Computed values

Within r2SCAN+rVV10 with HSE06 band edges, Al-site Pd (Pd_Al) in Al₄Sb₃As (space group P-43m) (chemically ordered alloy) (remark: a charge may not be stable) is found to have a minimum stable charge state of -2 e.
Al-site Sr (Sr_Al) in luzonite Ga₃AlAs₄ (chemically ordered alloy) was studied in HSE06 (remark: a lower state may be missing; not checked against measurements), where its minimum stable charge state equals -1 e.
Interstitial C in 3R-MoS2 (space group R3m) was studied in HSE06 (remark: a lower state may be missing; a charge may not be stable; this method missed its lab check), where its minimum stable charge state equals -2 e.
Within DD-RSH-CAM, Zn-site Be (Be_Zn) in inverse spinel zinc orthostannate (space group P4₁22) (4a site, CN = 6 (O), d_avg = 2.13 Å) is found to have a minimum stable charge state of 0.00 e.
A Pd interstitial (Pdᵢ) in rhombohedral yttrium oxyfluoride (space group R-3m) was studied in DD-RSH-CAM (remark: a further charge may be stable; a lower state may be missing; this method missed its lab check), where its minimum stable charge state equals -2 e.
A Cr interstitial (Crᵢ) in cubic calcium fluoride was studied in HSE06 (remark: a lower state may be missing; a charge may not be stable; a further charge may be stable; this method missed its lab check), where its minimum stable charge state equals -4 e.
A Fe interstitial (Feᵢ) in HfZrO₄ (HZO) (space group P2₁) (chemically ordered alloy) was studied in HSE06 (remark: a lower state may be missing; this method missed its lab check), where its minimum stable charge state equals -2 e.
Within HSE06, C on Al's site in Al7BN8 (space group Cm) (an ordered alloy, on the 4b site with 4 N neighbours at a mean 1.90 Å) (remark: this method missed its lab check) is found to have a minimum stable charge state of -3 e.
Within HSE06, a Si interstitial (Siᵢ) in GeAsSe (space group Pnna) (remark: a lower state may be missing; a further charge may be stable; this method missed its lab check) is found to have a minimum stable charge state of -2 e.
Ga-site Ru (Ru_Ga) in GaAl₃P₄ (space group P-43m) (chemically ordered alloy) was studied in r2SCAN with HSE06 band edges (remark: a charge may not be stable), where its minimum stable charge state equals -2 e.
Within HSE06, Ga-site Re (Re_Ga) in Ga₃AlP₄ (space group P-43m) (chemically ordered alloy) is found to have a minimum stable charge state of -1 e.
F-site Br (Br_F) in tetragonal magnesium fluoride was studied in r2SCAN with HSE06 band edges, where its minimum stable charge state equals 0.00 e.
In-site Re (Re_In) in InAlP₂ (space group P-4m2) was studied in HSE06, where its minimum stable charge state equals -1 e.
Within DD-RSH-CAM, an Ar interstitial (Arᵢ) in argutite (germanium dioxide) (remark: the carriers may be the host's own; a lower state may be missing; this method missed its lab check) is found to have a minimum stable charge state of 0.00 e.
Within DD-RSH-CAM, Cu on Mg's site in MgZnSe2 (space group P-4m2) (an ordered alloy) (remark: this method missed its lab check) is found to have a minimum stable charge state of -1 e.
Be-site Re (Re_Be) in wurtzite beryllium oxide (space group P6₃mc) was studied in HSE06 (remark: a further charge may be stable), where its minimum stable charge state equals -5 e.
Within DD-RSH-CAM, Te-site N (N_Te) in Mg₃CdTe₄ (space group P-43m) (chemically ordered alloy) (remark: a further charge may be stable; a lower state may be missing; this method missed its lab check) is found to have a minimum stable charge state of -1 e.
A Si interstitial (Siᵢ) in monoclinic hafnium oxide was studied in DD-RSH-CAM (remark: a lower state may be missing; this method missed its lab check), where its minimum stable charge state equals -2 e.
Re on Cd's site in zinc-blende CdTe (space group F-43m) was studied in HSE06 (remark: a further charge may be stable), where its minimum stable charge state equals 0.00 e.
Ta-site Sc (Sc_Ta) in anosovite-type tantalum(V) nitride (Wyckoff position 4c, coordinated by 6 N at an average distance of 2.08 Å) was studied in DD-RSH-CAM (remark: a lower state may be missing), where its minimum stable charge state equals -2 e.
Within r2SCAN with HSE06 band edges, Y-site Bi (Bi_Y) in YAl₃N₄ (space group Cm) (chemically ordered alloy) (remark: a charge may not be stable) is found to have a minimum stable charge state of -1 e.
Ga-site Sr (Sr_Ga) in GaSb (gallium antimonide) was studied in HSE06 (remark: not checked against measurements), where its minimum stable charge state equals -1 e.
Within DD-RSH-CAM, Ba on In's site in InAl3As4 (space group P-43m) (an ordered alloy) (remark: this method missed its lab check) is found to have a minimum stable charge state of -1 e.
Within DD-RSH-CAM, Ge-site Ru (Ru_Ge) in Ge₄SeS₃ (space group P-1) (ordered compound, not a random alloy, Wyckoff site 2i, 3 × S at d_avg = 2.44 Å) (remark: a charge may not be stable) is found to have a minimum stable charge state of -2 e.
Within DD-RSH-CAM, Sr-site Mn (Mn_Sr) in cubic strontium titanate (space group Pm-3m) (remark: a further charge may be stable; this method missed its lab check) is found to have a minimum stable charge state of 0.00 e.
Ge-site Ag (Ag_Ge) in Ge₄Se₃S (space group P-1) (ordered alloy, Wyckoff position 2i with 1 S and 2 Se neighbors at an average distance of 2.53 Å) was studied in r2SCAN+rVV10 with HSE06 band edges (remark: a charge may not be stable; a lower state may be missing; a further charge may be stable; this method missed its lab check), where its minimum stable charge state equals -3 e.
Within DD-RSH-CAM, interstitial Ag in HfSiO4 (space group I41/amd) (remark: a lower state may be missing; the carriers may be the host's own; a further charge may be stable; this method missed its lab check) is found to have a minimum stable charge state of -1 e.
A C interstitial (Cᵢ) in beta-gallium oxide was studied in r2SCAN with HSE06 band edges (remark: a lower state may be missing), where its minimum stable charge state equals -2 e.
Al-site Pt (Pt_Al) in zinc-blende aluminum phosphide (space group F-43m) was studied in HSE06 (remark: a charge may not be stable), where its minimum stable charge state equals -2 e.
Within HSE06, Ca on Sc's site in cubic Sc2O3 (space group Ia-3) (on the 8a site with 6 O neighbours at a mean 2.12 Å) (remark: not checked against measurements) is found to have a minimum stable charge state of -1 e.
Within DD-RSH-CAM, Ge on Zr's site in ZrSiO4 (space group I41/amd) (remark: a further charge may be stable) is found to have a minimum stable charge state of -2 e.
Within DD-RSH-CAM, a Pd interstitial (Pdᵢ) in B₄C (boron carbide) (space group Cm) (remark: a lower state may be missing; this method missed its lab check) is found to have a minimum stable charge state of -2 e.